Simulation summary

[r²SCAN] Na2HgBrCl3 (Amm2, no. 38): mean electronic relative permittivity = 3.072, long-wavelength refractive index (mean over directions) = 1.753
[r²SCAN+SOC] W3MoC4 (Amm2, no. 38): volume = 10.4 Å³/atom